Simulation summary

We ran TM on a (001)-oriented surface of Na4SnSe4 in No. 114 (slab thickness = 10.9 Å) and found that its ionization energy is 5.71 eV.